Relaxed structures from a DFT study of Pt at the coincidence interface of Ru(0001) with β-Si3N4(0001)

They can include metastable forms and reference structures, such as a clean host or a free molecule. Learned potentials proposed many of the starting structures, and made any amorphous part.

A periodic cell (N96PtRu149Si72), relaxed in r2SCAN with the first 67 atoms held:
318
Lattice="13.5215 0 0 -6.7608 11.71 0 0 0 24.551" pbc="T T T"
Ru 2.24 0.791 0.638
Ru 4.955 5.45 0.638
Ru -3.128 5.488 0.618
Ru -0.438 5.472 0.638
Ru 6.314 7.772 0.618
Ru -3.189 10.163 0.618
Ru 4.944 0.763 0.735
Ru -0.457 0.888 0.662
Ru -1.814 3.144 0.735
Ru 6.22 3.066 0.662
Ru 9.002 3.11 0.68
Ru 7.588 5.405 0.707
Ru -1.715 7.775 0.707
Ru 0.995 7.759 0.662
Ru 3.627 7.806 0.735
Ru -0.434 10.147 0.68
Ru -5.877 10.243 0.707
Ru 4.95 10.166 0.68
Ru 7.614 0.785 0.839
Ru 10.392 0.82 0.839
Ru 3.578 3.05 0.823
Ru 0.849 3.183 0.823
Ru 2.329 5.48 0.823
Ru -4.508 7.808 0.788
Ru 2.273 10.108 0.839
N 11.282 1.07 21.818
N 2.063 1.39 21.819
N 6.953 1.432 21.818
N 4.525 4.998 21.819
N 0.169 5.326 21.819
N 8.827 5.316 21.804
N -2.257 8.893 21.804
N 2.044 9.211 21.818
N 6.948 9.215 21.804
Si 9.543 3.704 21.879
Si -1.563 5.524 21.944
Si 5.563 6.399 21.944
Si 5.194 9.401 21.879
Si -1.219 10.318 21.879
Si -4.003 11.5 21.944
N 4.497 0.027 22.009
Si 5.221 1.648 21.953
Si -1.186 2.462 21.953
N -2.228 3.9 22.009
Si 2.723 7.603 21.953
N 4.488 7.787 22.009
N 9.013 0.001 23.216
Si 10.805 0.17 23.215
Si 7.971 1.469 23.215
N 8.974 2.833 23.203
N 2.252 3.904 23.213
Si 8.375 6.158 23.232
N -4.508 7.808 23.184
Si -2.761 8.08 23.232
Si 7.904 9.185 23.232
Si 1.502 10.075 23.215
N -0.181 10.261 23.203
N 4.724 10.329 23.203
Si 1.597 2.174 23.281
Si 4.079 4.202 23.281
Si 1.082 5.337 23.281
N -0.166 2.264 23.372
N 4.882 2.631 23.372
N -2.109 6.414 23.38
N 6.606 6.427 23.38
N 2.041 6.818 23.372
N -4.501 10.583 23.38
Ru 10.341 3.921 2.735
Ru 4.985 8.604 2.737
Ru -1.804 10.901 2.736
Ru 0.916 1.542 2.777
Ru 3.596 1.51 2.807
Ru 6.29 1.57 2.788
Ru 11.736 1.577 2.792
Ru -0.492 3.94 2.806
Ru 2.253 3.905 2.82
Ru 4.968 3.926 2.78
Ru 7.652 3.89 2.763
Ru -1.825 6.236 2.843
Ru 0.879 6.246 2.78
Ru 9.013 6.203 2.757
Ru 3.658 6.265 2.808
Ru 6.313 6.271 2.843
Ru -3.116 8.608 2.757
Ru -0.431 8.588 2.763
Ru 2.259 8.568 2.786
Ru 7.625 8.614 2.757
Ru -4.487 10.917 2.843
Ru 6.301 10.947 2.762
Ru 8.995 1.584 2.862
Ru 0.895 10.902 2.862
Ru 3.635 10.94 2.861
Ru 2.25 0.778 4.91
Ru 4.961 0.773 4.934
Ru 7.645 0.781 4.932
Ru 10.369 0.794 4.933
Ru 13.068 0.784 4.93
Ru 0.888 3.117 4.933
Ru 3.617 3.117 4.927
Ru 6.309 3.121 4.926
Ru 9.015 3.145 4.928
Ru 11.708 3.123 4.934
Ru -0.452 5.469 4.91
Ru 2.253 5.479 4.927
Ru 4.963 5.464 4.912
Ru 7.666 5.458 4.906
Ru 10.355 5.455 4.921
Ru -4.508 7.808 4.905
Ru -1.8 7.816 4.903
Ru 0.903 7.807 4.927
Ru 3.609 7.817 4.934
Ru 6.303 7.82 4.923
Ru -3.144 10.147 4.921
Ru -0.471 10.141 4.924
Ru 2.262 10.135 4.932
Ru 4.973 10.135 4.933
Ru 7.65 10.149 4.905
Ru 2.253 3.906 7.048
Ru 9.023 6.263 7.047
Ru -3.169 8.586 7.045
Ru 7.675 8.579 7.048
Ru 11.735 1.549 7.094
Ru 0.904 1.566 7.086
Ru 3.61 1.583 7.094
Ru 6.315 1.585 7.088
Ru 9.017 1.565 7.081
Ru -0.436 3.895 7.09
Ru 4.956 3.902 7.09
Ru 7.673 3.901 7.07
Ru 10.375 3.892 7.066
Ru 0.909 6.246 7.09
Ru 3.591 6.24 7.093
Ru 6.318 6.242 7.081
Ru -1.799 6.257 7.081
Ru -0.451 8.597 7.064
Ru 2.236 8.581 7.088
Ru 4.943 8.592 7.076
Ru -4.513 10.929 7.084
Ru -1.793 10.946 7.069
Ru 0.897 10.934 7.085
Ru 3.604 10.923 7.082
Ru 6.309 10.926 7.065
Ru 10.355 5.472 9.145
Ru 6.324 7.815 9.15
Ru -3.149 10.134 9.149
Ru -0.423 0.746 9.241
Ru 2.252 0.806 9.163
Ru 7.665 0.796 9.21
Ru 10.362 0.757 9.193
Ru 4.965 0.853 9.21
Ru -1.742 3.092 9.191
Ru 9.023 3.109 9.212
Ru 6.328 3.162 9.247
Ru -0.424 5.456 9.161
Ru 4.942 5.451 9.163
Ru 7.73 5.457 9.153
Ru -4.505 7.807 9.235
Ru 0.863 7.805 9.248
Ru 3.542 7.775 9.209
Ru -1.825 7.87 9.15
Ru 2.24 10.143 9.209
Ru 7.621 10.099 9.155
Ru -0.446 10.156 9.205
Ru 4.945 10.158 9.215
Ru 0.898 3.093 9.263
Ru 3.638 3.141 9.261
Ru 2.226 5.484 9.262
Ru -1.834 6.286 11.108
Ru 6.368 6.265 11.114
Ru -4.51 10.877 11.112
Ru 10.497 3.931 11.215
Ru 4.902 8.47 11.219
Ru -1.867 11.037 11.219
Ru 9.02 1.506 11.268
Ru 6.437 1.638 11.282
Ru 2.259 3.907 11.256
Ru 7.695 4.001 11.328
Ru 9.054 6.183 11.306
Ru -3.113 8.64 11.311
Ru -0.544 8.571 11.322
Ru 7.601 8.597 11.307
Ru 2.135 8.66 11.282
Ru 6.403 10.835 11.339
Ru 3.526 10.9 11.276
Ru 0.929 10.978 11.259
Pt 11.736 1.422 11.353
Ru 0.998 1.505 11.354
Ru 3.565 1.655 11.379
Ru -0.328 3.916 11.404
Ru 4.975 3.991 11.356
Ru 0.825 6.215 11.358
Ru 3.549 6.162 11.38
N 2.104 1.394 13.227
N 4.512 5.032 13.222
N 0.151 5.297 13.225
N 8.665 5.292 13.223
N -2.158 8.772 13.229
N 6.999 9.381 13.224
N 6.822 1.383 13.321
Si 5.113 1.551 13.327
Si 9.376 3.729 13.31
Si -1.583 5.606 13.283
Si 5.632 6.388 13.282
Si 2.866 7.558 13.327
N 2.168 9.129 13.321
Si 5.287 9.541 13.313
Si -1.154 10.163 13.311
Si -4.046 11.453 13.284
N 11.291 1.266 13.408
Si -1.214 2.639 13.358
N 11.136 3.998 13.354
N 4.635 7.885 13.357
N -2.251 11.566 13.358
N 2.258 3.91 14.521
N 9.011 0.002 14.565
Si 7.918 1.394 14.629
Si 1.574 2.302 14.624
Si 3.994 4.118 14.617
Si 1.204 5.305 14.62
Si 8.278 6.211 14.639
N -4.512 7.813 14.578
Si -2.758 7.978 14.643
Si 7.991 9.251 14.639
Si 1.598 10.069 14.629
Si 10.758 0.256 14.653
N -0.167 2.536 14.739
N 4.672 2.494 14.722
N 8.926 2.84 14.709
N -2.045 6.4 14.749
N 6.556 6.386 14.746
N 2.267 6.708 14.722
N -0.158 10.224 14.708
N 4.741 10.368 14.716
N -4.513 10.653 14.746
N 4.518 0.005 16.111
N 11.27 1.058 16.135
N 2.025 1.435 16.1
N 6.972 1.427 16.116
Si 5.222 1.626 16.142
Si 9.496 3.715 16.118
N 11.264 3.896 16.11
N 4.512 4.942 16.097
N 0.228 5.346 16.098
N 8.783 5.334 16.09
Si -1.534 5.512 16.144
Si 5.537 6.384 16.145
Si 2.743 7.617 16.143
N 4.5 7.817 16.113
N -2.249 8.85 16.094
N 2.04 9.232 16.116
N 6.983 9.251 16.092
Si 5.224 9.437 16.122
Si -1.203 10.276 16.118
Si -4.003 11.534 16.145
Si -1.205 2.475 16.152
N 9.014 0.002 17.536
Si 7.967 1.427 17.54
Si 1.539 2.291 17.541
N 2.253 3.907 17.522
Si 4.01 4.095 17.538
Si 1.211 5.333 17.539
Si 8.296 6.194 17.529
N -4.508 7.81 17.52
Si -2.75 7.996 17.53
Si 7.973 9.239 17.529
Si 1.542 10.093 17.54
Si 10.771 0.194 17.551
N -0.219 2.462 17.588
N 4.74 2.486 17.581
N 8.995 2.87 17.554
N -2.016 6.383 17.578
N 6.533 6.364 17.578
N 2.239 6.77 17.581
N -0.22 10.263 17.555
N 4.743 10.292 17.559
N -4.519 10.681 17.578
N 4.504 0.004 19.029
N 11.287 1.037 18.989
N 2.018 1.425 18.984
N 6.98 1.453 18.982
Si 5.22 1.622 19.026
Si -1.208 2.477 19.031
Si 9.512 3.717 18.989
N -2.252 3.906 19.029
N 4.52 4.941 18.983
N 8.776 5.327 18.967
N 0.222 5.351 18.983
Si -1.538 5.521 19.023
Si 5.548 6.379 19.023
Si 2.747 7.616 19.027
N 4.506 7.804 19.03
N -2.24 8.843 18.968
N 2.012 9.225 18.982
N 6.984 9.255 18.968
Si 5.221 9.421 18.992
Si -1.214 10.287 18.989
Si -4.012 11.525 19.023
N 9.013 0.001 20.441
Si 10.775 0.18 20.412
Si 7.975 1.438 20.408
Si 1.539 2.288 20.419
N 9.017 2.868 20.419
N 2.253 3.905 20.442
Si 4.011 4.095 20.418
Si 1.208 5.332 20.418
Si 8.297 6.196 20.397
N -4.508 7.808 20.418
Si -2.753 7.993 20.398
Si 7.975 9.235 20.397
Si 1.527 10.094 20.409
N -0.232 10.282 20.42
N 4.732 10.274 20.421
N -0.216 2.465 20.473
N 4.736 2.487 20.47
N -2.03 6.383 20.467
N 6.54 6.374 20.467
N 2.239 6.764 20.471
N -4.513 10.667 20.467

A slab (N96PtRu149Si72), relaxed in r2SCAN with the first 67 atoms held:
318
Lattice="13.5215 0 0 -6.7608 11.71 0 0 0 35.77" pbc="T T F"
N 11.282 1.07 15.294
N 2.063 1.39 15.295
N 6.953 1.432 15.294
N 4.525 4.998 15.295
N 0.169 5.326 15.295
N 8.827 5.316 15.28
N -2.257 8.893 15.28
N 2.044 9.211 15.294
N 6.948 9.215 15.28
Si 5.221 1.648 15.429
Si -1.186 2.462 15.429
Si 9.543 3.704 15.356
Si -1.563 5.524 15.421
Si 5.563 6.399 15.421
Si 2.723 7.604 15.429
Si 5.194 9.401 15.356
Si -1.219 10.318 15.356
Si -4.003 11.5 15.421
N 4.496 0.027 15.486
N -2.228 3.9 15.486
N 4.488 7.787 15.486
N 9.013 0.001 16.692
Si 10.805 0.17 16.692
Si 7.971 1.469 16.692
N 8.974 2.833 16.679
N 2.252 3.904 16.69
Si 8.375 6.158 16.708
N -4.508 7.808 16.66
Si -2.761 8.08 16.708
Si 7.904 9.185 16.708
Si 1.502 10.075 16.692
N -0.181 10.261 16.679
N 4.724 10.329 16.679
Si 1.597 2.174 16.758
N -0.166 2.264 16.848
N 4.882 2.631 16.848
Si 4.079 4.202 16.758
Si 1.082 5.337 16.758
N 2.041 6.818 16.848
N -2.109 6.414 16.856
N 6.606 6.427 16.856
N -4.501 10.583 16.856
Ru -3.128 5.488 18.645
Ru 6.313 7.772 18.645
Ru -3.189 10.163 18.645
Ru 2.24 0.791 18.666
Ru -0.457 0.888 18.69
Ru 6.22 3.066 18.69
Ru 9.002 3.11 18.708
Ru 4.955 5.45 18.666
Ru 7.588 5.405 18.734
Ru -0.438 5.472 18.666
Ru -1.716 7.775 18.734
Ru 0.995 7.76 18.69
Ru -0.434 10.147 18.708
Ru -5.877 10.243 18.734
Ru 4.95 10.166 18.708
Ru 4.944 0.763 18.763
Ru 3.578 3.05 18.85
Ru -1.814 3.144 18.763
Ru 0.849 3.183 18.85
Ru 2.329 5.48 18.85
Ru -4.508 7.808 18.815
Ru 3.627 7.806 18.763
Ru 7.614 0.785 18.866
Ru 10.392 0.82 18.866
Ru 2.272 10.108 18.866
N 4.504 0.002 6.5
N -2.253 3.906 6.5
N 4.506 7.806 6.5
N 11.256 1.063 6.699
N 2.05 1.436 6.706
N 6.972 1.413 6.699
N 4.492 4.963 6.706
N 0.216 5.314 6.706
N 8.81 5.338 6.694
N -2.268 8.867 6.694
N 2.051 9.238 6.699
N 6.976 9.219 6.694
Si 2.809 0.046 6.944
Si 5.39 1.449 6.945
Si 12.079 2.415 6.945
Si 9.57 3.949 6.933
Si -1.367 5.352 6.944
Si 5.316 6.315 6.944
Si 2.81 7.849 6.945
Si 5.393 9.256 6.933
Si -1.444 10.219 6.933
Si 10.762 0.187 8.049
Si 7.978 1.423 8.049
Si 8.298 6.202 8.045
Si -2.76 7.992 8.045
Si 7.98 9.23 8.045
Si 1.539 10.103 8.049
N 9.013 0.001 8.077
Si 1.538 2.298 8.057
N 9.059 2.851 8.139
N 2.252 3.905 8.087
Si 4.001 4.089 8.057
Si 1.219 5.327 8.057
N -4.508 7.808 8.071
N 4.698 10.246 8.139
N -0.239 10.326 8.139
N 4.696 2.439 8.154
N -0.238 2.521 8.154
N -2.063 6.343 8.15
N 6.522 6.423 8.15
N 2.3 6.753 8.154
N -4.462 10.658 8.15
N 4.505 0.001 9.553
N 11.294 1.003 9.568
N 1.978 1.429 9.576
N 7.005 1.475 9.568
Si 5.248 1.623 9.623
Si -1.221 2.451 9.623
Si 9.491 3.737 9.606
N -2.255 3.905 9.553
N 4.534 4.905 9.576
N 8.739 5.332 9.562
N 0.245 5.38 9.576
Si -1.512 5.526 9.62
Si 5.539 6.354 9.62
Si 2.731 7.639 9.623
N 4.507 7.807 9.553
N -2.228 8.808 9.562
N 1.98 9.235 9.568
N 7.006 9.283 9.562
Si 5.249 9.43 9.606
Si -1.221 10.257 9.606
Si -4.03 11.544 9.62
N 9.013 0.001 11.019
Si 10.769 0.186 11.005
Si 7.976 1.429 11.005
Si 1.534 2.293 11.013
N -0.229 2.47 11.049
N 4.735 2.473 11.049
N 9.011 2.868 11.027
N 2.252 3.905 11.025
Si 4.007 4.088 11.013
Si 1.216 5.333 11.013
Si 8.294 6.198 10.998
N -2.024 6.376 11.046
N 6.531 6.372 11.046
N 2.251 6.771 11.049
N -4.508 7.808 11.005
Si -2.754 7.99 10.998
Si 7.979 9.236 10.998
Si 1.534 10.099 11.005
N -0.229 10.276 11.027
N 4.736 10.279 11.027
N -4.511 10.675 11.046
N 11.289 1.031 12.45
N 6.984 1.457 12.45
N 8.771 5.327 12.44
N -2.238 8.838 12.44
N 2.007 9.225 12.45
N 6.986 9.259 12.44
N 4.503 0.003 12.497
N 2.009 1.422 12.458
Si 5.223 1.619 12.5
Si -1.212 2.475 12.5
Si 9.512 3.72 12.467
N -2.251 3.906 12.497
N 4.525 4.935 12.458
N 0.224 5.358 12.458
Si -1.535 5.52 12.496
Si 5.546 6.377 12.496
Si 2.747 7.62 12.5
N 4.506 7.804 12.497
Si 5.224 9.419 12.467
Si -1.218 10.284 12.467
Si -4.014 11.527 12.496
N 9.013 0.001 13.916
Si 10.776 0.182 13.882
Si 7.975 1.437 13.882
Si 1.538 2.287 13.895
N -0.219 2.464 13.943
N 4.735 2.485 13.943
N 9.019 2.868 13.894
N 2.252 3.905 13.923
Si 4.011 4.094 13.895
Si 1.209 5.333 13.895
Si 8.296 6.196 13.872
N -2.031 6.381 13.94
N 6.539 6.376 13.94
N 2.241 6.765 13.943
N -4.508 7.808 13.895
Si -2.753 7.993 13.872
Si 7.975 9.235 13.872
Si 1.528 10.094 13.882
N -0.233 10.283 13.894
N 4.732 10.273 13.894
N -4.511 10.667 13.939
Ru 0.914 1.538 20.807
Ru 3.591 1.502 20.83
Ru 6.286 1.566 20.817
Ru 11.734 1.575 20.816
Ru -0.495 3.942 20.829
Ru 4.968 3.926 20.805
Ru 7.648 3.887 20.793
Ru 10.339 3.92 20.768
Ru 0.874 6.242 20.807
Ru 9.008 6.202 20.789
Ru 3.661 6.261 20.827
Ru -3.119 8.602 20.793
Ru -0.434 8.584 20.795
Ru 2.261 8.562 20.819
Ru 4.985 8.599 20.767
Ru 7.626 8.609 20.789
Ru -1.806 10.896 20.767
Ru 6.304 10.944 20.793
Ru 8.99 1.58 20.889
Ru 2.252 3.901 20.854
Ru -1.829 6.234 20.871
Ru 6.311 6.27 20.879
Ru -4.49 10.911 20.87
Ru 0.893 10.897 20.888
Ru 3.634 10.936 20.889
Ru 2.248 0.773 22.944
Ru 0.883 3.118 22.949
Ru 3.618 3.11 22.949
Ru -0.456 5.471 22.944
Ru 2.256 5.483 22.948
Ru 4.962 5.464 22.947
Ru 7.665 5.46 22.942
Ru 10.347 5.46 22.947
Ru -1.803 7.811 22.941
Ru 6.311 7.825 22.949
Ru -3.145 10.139 22.947
Ru 7.656 10.149 22.941
Ru 4.962 0.765 22.965
Ru 7.645 0.777 22.958
Ru 10.369 0.796 22.958
Ru 13.065 0.784 22.954
Ru 6.306 3.118 22.962
Ru 9.011 3.144 22.954
Ru 11.701 3.128 22.964
Ru 0.907 7.809 22.954
Ru 3.616 7.818 22.974
Ru 9.012 7.806 22.968
Ru -0.471 10.138 22.955
Ru 2.265 10.139 22.958
Ru 4.976 10.14 22.955
Ru 0.904 1.561 25.11
Ru 3.602 1.56 25.109
Ru 6.306 1.563 25.119
Ru 9.011 1.561 25.113
Ru 11.721 1.56 25.115
Ru -0.451 3.904 25.108
Ru 2.251 3.9 25.089
Ru 4.95 3.902 25.112
Ru 7.663 3.903 25.109
Ru 10.362 3.905 25.113
Ru -1.808 6.243 25.115
Ru 0.9 6.24 25.111
Ru 3.604 6.237 25.112
Ru 6.31 6.247 25.114
Ru 9.012 6.238 25.105
Ru -3.155 8.584 25.108
Ru -0.453 8.584 25.106
Ru 2.251 8.58 25.12
Ru 4.963 8.591 25.116
Ru 7.659 8.591 25.104
Ru -4.507 10.923 25.116
Ru -1.805 10.922 25.111
Ru 0.9 10.925 25.114
Ru 3.605 10.927 25.115
Ru 6.312 10.929 25.11
Ru -0.449 0.782 27.247
Ru 2.254 0.777 27.238
Ru 4.954 0.774 27.249
Ru 7.662 0.776 27.24
Ru 10.363 0.776 27.241
Ru 0.897 3.118 27.24
Ru 3.603 3.116 27.243
Ru 6.307 3.123 27.249
Ru 9.012 3.119 27.243
Ru -0.452 5.463 27.238
Ru 2.25 5.46 27.244
Ru 4.964 5.464 27.212
Ru 7.656 5.466 27.214
Ru 10.365 5.462 27.245
Ru -1.804 7.803 27.24
Ru 0.896 7.801 27.249
Ru 6.311 7.799 27.218
Ru -5.859 10.146 27.243
Ru -3.156 10.144 27.242
Ru -0.452 10.143 27.245
Ru 2.251 10.147 27.241
Ru 4.957 10.15 27.244
Ru -1.802 3.119 27.25
Ru 3.608 7.801 27.252
Ru 9.01 7.803 27.253
Ru 0.899 1.56 29.291
Ru 3.616 1.572 29.288
Ru 6.31 1.556 29.288
Ru 9.001 1.573 29.289
Ru 11.718 1.554 29.29
Ru -0.453 3.901 29.29
Ru 2.246 3.896 29.279
Ru 4.939 3.876 29.294
Ru 7.676 3.878 29.293
Ru 10.37 3.899 29.285
Ru -1.827 6.243 29.295
Ru 0.926 6.242 29.29
Ru 3.577 6.238 29.293
Ru 9.04 6.238 29.294
Ru -3.155 8.583 29.291
Ru -0.454 8.584 29.289
Ru 2.248 8.582 29.289
Ru 4.951 8.61 29.294
Ru 7.669 8.61 29.296
Ru -4.518 10.91 29.294
Ru -1.805 10.924 29.289
Ru 0.9 10.926 29.29
Ru 3.612 10.909 29.289
Ru 6.31 10.932 29.285
Pt 6.306 6.239 29.433

A slab (N96PtRu150Si72), relaxed in r2SCAN with the first 67 atoms held:
319
Lattice="13.5215 0 0 -6.7608 11.71 0 0 0 35.77" pbc="T T F"
N 11.282 1.07 15.294
N 2.063 1.39 15.295
N 6.953 1.432 15.294
N 4.525 4.998 15.295
N 0.169 5.326 15.295
N 8.827 5.316 15.28
N -2.257 8.893 15.28
N 2.044 9.211 15.294
N 6.948 9.215 15.28
Si 5.221 1.648 15.429
Si -1.186 2.462 15.429
Si 9.543 3.704 15.356
Si -1.563 5.524 15.421
Si 5.563 6.399 15.421
Si 2.723 7.604 15.429
Si 5.194 9.401 15.356
Si -1.219 10.318 15.356
Si -4.003 11.5 15.421
N 4.496 0.027 15.486
N -2.228 3.9 15.486
N 4.488 7.787 15.486
N 9.013 0.001 16.692
Si 10.805 0.17 16.692
Si 7.971 1.469 16.692
N 8.974 2.833 16.679
N 2.252 3.904 16.69
Si 8.375 6.158 16.708
N -4.508 7.808 16.66
Si -2.761 8.08 16.708
Si 7.904 9.185 16.708
Si 1.502 10.075 16.692
N -0.181 10.261 16.679
N 4.724 10.329 16.679
Si 1.597 2.174 16.758
N -0.166 2.264 16.848
N 4.882 2.631 16.848
Si 4.079 4.202 16.758
Si 1.082 5.337 16.758
N 2.041 6.818 16.848
N -2.109 6.414 16.856
N 6.606 6.427 16.856
N -4.501 10.583 16.856
Ru -3.128 5.488 18.645
Ru 6.313 7.772 18.645
Ru -3.189 10.163 18.645
Ru 2.24 0.791 18.666
Ru -0.457 0.888 18.69
Ru 6.22 3.066 18.69
Ru 9.002 3.11 18.708
Ru 4.955 5.45 18.666
Ru 7.588 5.405 18.734
Ru -0.438 5.472 18.666
Ru -1.716 7.775 18.734
Ru 0.995 7.76 18.69
Ru -0.434 10.147 18.708
Ru -5.877 10.243 18.734
Ru 4.95 10.166 18.708
Ru 4.944 0.763 18.763
Ru 3.578 3.05 18.85
Ru -1.814 3.144 18.763
Ru 0.849 3.183 18.85
Ru 2.329 5.48 18.85
Ru -4.508 7.808 18.815
Ru 3.627 7.806 18.763
Ru 7.614 0.785 18.866
Ru 10.392 0.82 18.866
Ru 2.272 10.108 18.866
Pt 0.165 7.481 6.305
N -2.187 4.012 6.481
N 4.339 7.789 6.496
N -2.257 11.671 6.505
N 11.257 1.147 6.726
N 2.058 1.433 6.707
N 6.965 1.396 6.673
N 4.481 4.941 6.696
N 8.814 5.353 6.667
N -2.03 8.742 6.695
N 1.729 9.107 6.718
N 6.871 9.164 6.723
N 0.303 5.394 6.767
Si -1.352 5.602 6.781
Si 2.529 7.644 6.8
Si 2.806 0.04 6.944
Si 5.388 1.431 6.94
Si -1.436 2.506 6.949
Si 9.631 3.997 6.915
Si 5.231 6.338 6.939
Si 5.277 9.196 6.941
Si -1.397 10.216 6.953
Si 10.76 0.212 8.038
Si 7.983 1.438 8.017
Si 8.28 6.207 8.009
N -4.503 7.824 8.025
Si 7.939 9.216 8.028
N 2.247 11.703 8.034
Si 1.539 2.287 8.065
N 4.7 2.422 8.146
N 9.07 2.871 8.101
N 2.272 3.873 8.117
Si 4.017 4.077 8.057
N 6.493 6.432 8.118
Si -2.742 7.966 8.067
Si 1.5 10.105 8.082
N 4.633 10.243 8.132
N -4.459 10.632 8.128
N -0.223 2.568 8.155
Si 1.276 5.302 8.168
N -2.081 6.335 8.184
N 2.354 6.69 8.244
N -0.253 10.395 8.192
N 8.721 5.338 9.539
N 4.489 0.008 9.563
N 11.299 1.002 9.564
N 1.961 1.411 9.576
N 7.011 1.486 9.55
Si 5.251 1.624 9.62
Si -1.223 2.457 9.619
Si 9.479 3.741 9.585
N 11.254 3.893 9.552
N 4.552 4.894 9.575
N 0.238 5.348 9.609
Si -1.523 5.506 9.61
Si 5.546 6.355 9.611
Si 2.76 7.635 9.63
N 4.526 7.816 9.566
N -2.237 8.824 9.563
N 1.986 9.232 9.569
N 7.001 9.296 9.557
Si 5.24 9.438 9.599
Si -1.239 10.277 9.635
Si -4.041 11.534 9.618
N 9.013 0.004 11.006
Si 10.77 0.187 11.001
Si 7.976 1.434 10.994
Si 1.53 2.291 11.014
N -0.231 2.468 11.049
N 4.738 2.47 11.047
N 9.005 2.874 11.014
N 2.256 3.902 11.03
Si 4.013 4.087 11.013
Si 1.219 5.335 11.039
Si 8.291 6.196 10.986
N -2.023 6.372 11.043
N 6.533 6.373 11.041
N 9.011 7.807 10.99
Si -2.756 7.984 10.998
Si 7.974 9.235 10.993
Si 1.538 10.099 11.008
N -0.23 10.28 11.038
N 4.736 10.283 11.026
N -4.513 10.67 11.045
N 2.256 6.774 11.064
N 11.285 1.033 12.448
N 6.984 1.456 12.443
N 8.771 5.328 12.431
N -2.24 8.835 12.44
N 6.986 9.257 12.437
N 4.502 0 12.499
N 2.008 1.419 12.457
Si 5.223 1.617 12.499
Si -1.214 2.476 12.499
Si 9.511 3.721 12.458
N -2.252 3.907 12.495
N 4.528 4.934 12.457
N 0.223 5.358 12.472
Si -1.537 5.521 12.496
Si 5.547 6.378 12.493
Si 2.749 7.62 12.508
N 4.508 7.806 12.501
N 2.009 9.228 12.452
Si 5.224 9.42 12.465
Si -1.219 10.281 12.476
Si -4.015 11.524 12.496
N 9.013 0.003 13.914
Si 10.776 0.183 13.881
Si 7.975 1.44 13.878
Si 1.537 2.287 13.895
N -0.219 2.463 13.942
N 4.737 2.483 13.941
N 9.018 2.87 13.889
N 2.254 3.904 13.924
Si 4.013 4.094 13.894
Si 1.211 5.333 13.902
Si 8.296 6.194 13.868
N -2.033 6.38 13.941
N 6.539 6.375 13.938
N 2.242 6.765 13.948
N 9.013 7.807 13.891
Si -2.755 7.991 13.873
Si 7.974 9.234 13.871
Si 1.529 10.096 13.884
N -0.232 10.282 13.898
N 4.733 10.274 13.893
N -4.512 10.666 13.939
Ru 0.914 1.538 20.808
Ru 3.59 1.502 20.829
Ru 6.286 1.565 20.815
Ru 11.734 1.575 20.816
Ru -0.495 3.942 20.829
Ru 4.968 3.925 20.808
Ru 7.649 3.887 20.795
Ru 10.34 3.919 20.769
Ru 0.873 6.242 20.806
Ru 9.008 6.202 20.791
Ru 3.661 6.261 20.828
Ru -3.117 8.603 20.791
Ru -0.434 8.584 20.795
Ru 2.259 8.562 20.817
Ru 4.985 8.6 20.769
Ru 7.627 8.61 20.791
Ru -1.807 10.896 20.767
Ru 6.304 10.945 20.794
Ru 8.99 1.58 20.888
Ru 2.252 3.901 20.854
Ru -1.828 6.235 20.871
Ru 6.312 6.271 20.871
Ru -4.489 10.912 20.87
Ru 0.894 10.898 20.888
Ru 3.634 10.936 20.889
Ru 2.248 0.773 22.945
Ru 0.883 3.117 22.949
Ru 3.617 3.111 22.948
Ru -0.456 5.471 22.944
Ru 2.256 5.482 22.948
Ru 4.964 5.465 22.944
Ru 7.664 5.461 22.939
Ru 10.348 5.459 22.947
Ru -1.802 7.811 22.941
Ru 6.312 7.824 22.947
Ru -3.144 10.14 22.947
Ru 7.656 10.149 22.94
Ru 4.962 0.764 22.965
Ru 7.645 0.776 22.958
Ru 10.369 0.796 22.958
Ru 13.065 0.784 22.954
Ru 6.306 3.118 22.953
Ru 9.012 3.144 22.954
Ru 11.701 3.128 22.965
Ru 0.906 7.809 22.953
Ru 3.616 7.818 22.965
Ru 9.013 7.807 22.959
Ru -0.471 10.138 22.955
Ru 2.265 10.14 22.958
Ru 4.976 10.14 22.955
Ru 0.903 1.561 25.111
Ru 3.601 1.559 25.109
Ru 6.306 1.562 25.115
Ru 9.012 1.56 25.114
Ru 11.722 1.56 25.116
Ru -0.451 3.903 25.11
Ru 2.252 3.901 25.088
Ru 4.954 3.903 25.111
Ru 7.659 3.903 25.107
Ru 10.362 3.905 25.112
Ru -1.807 6.243 25.115
Ru 0.899 6.239 25.112
Ru 3.606 6.24 25.11
Ru 6.31 6.246 25.115
Ru 9.01 6.242 25.103
Ru -3.154 8.584 25.102
Ru -0.453 8.583 25.107
Ru 2.251 8.579 25.114
Ru 4.961 8.587 25.113
Ru 7.661 8.587 25.103
Ru -4.507 10.923 25.116
Ru -1.806 10.922 25.113
Ru 0.901 10.925 25.115
Ru 3.605 10.927 25.116
Ru 6.311 10.928 25.109
Ru -0.449 0.777 27.248
Ru 2.252 0.777 27.237
Ru 7.661 0.777 27.24
Ru 10.365 0.777 27.241
Ru 0.9 3.119 27.241
Ru 3.604 3.118 27.241
Ru 6.307 3.12 27.248
Ru 9.011 3.121 27.241
Ru -0.452 5.46 27.237
Ru 2.253 5.461 27.24
Ru 4.956 5.461 27.236
Ru 7.662 5.462 27.24
Ru 10.363 5.463 27.242
Ru -1.807 7.803 27.24
Ru 0.898 7.801 27.249
Ru 6.311 7.804 27.242
Ru -3.157 10.141 27.242
Ru -0.452 10.142 27.241
Ru 2.252 10.144 27.242
Ru 4.958 10.146 27.241
Ru 7.661 10.142 27.24
Ru 4.955 0.775 27.25
Ru 11.717 3.12 27.251
Ru 3.606 7.802 27.251
Ru 9.013 7.803 27.253
Ru 0.899 1.561 29.289
Ru 3.605 1.556 29.288
Ru 6.309 1.559 29.288
Ru 9.012 1.557 29.289
Ru 11.719 1.556 29.288
Ru -0.453 3.898 29.288
Ru 2.253 3.899 29.281
Ru 4.953 3.897 29.288
Ru 7.662 3.9 29.287
Ru 10.364 3.901 29.288
Ru -1.803 6.241 29.294
Ru 0.904 6.24 29.288
Ru 3.604 6.242 29.288
Ru 6.307 6.24 29.293
Ru 9.012 6.241 29.29
Ru -3.156 8.583 29.291
Ru -0.454 8.584 29.288
Ru 2.25 8.58 29.288
Ru 4.96 8.584 29.289
Ru 7.661 8.583 29.29
Ru -4.509 10.927 29.294
Ru -1.806 10.922 29.288
Ru 0.901 10.926 29.288
Ru 3.603 10.926 29.289
Ru 6.31 10.923 29.287
